Computed values

compound & space group & system & method & remark & result \\
\hline
TiMoReTe6 & P3m1 & - & HSE06 hybrid DFT & doubtful & N(E) within ~0.2 eV of E$_F$ 0.237 states/eV per atom \\
CuGeNS & R3m, no. 160 & - & r2SCAN meta-GGA & - & N(E) within ~0.2 eV of E$_F$ 0.123 states/eV per atom \\
Ni$_4$IrW & F$\bar{4}$3m, no. 216 & -1% biaxial strain in the (001) plane & DFT (PBEsol) & - & N(E) within ~0.2 eV of E$_F$ 1.038 states/eV per atom; E(ε) − E(0) 3.919 meV per atom; avg. in-plane stress (+ = tension) -5.397 GPa \\
B$_5$N$_3$As$_2$ & Cm, no. 8 & +2% biaxial strain in the (001) plane, other dimensions held & DFT (PBEsol) & - & N(E) within ~0.2 eV of E$_F$ 0.018 states/eV per atom; E(ε) − E(0) 10.80 meV per atom; avg. in-plane stress (+ = tension) 9.932 GPa \\